In3PdPt12 in P4/mmm, Mg(In) defect (site 1 of 2), 1 in 6 by PBEsol => density of states within about 0.4 eV of the Fermi level 0.840 states/eV per atom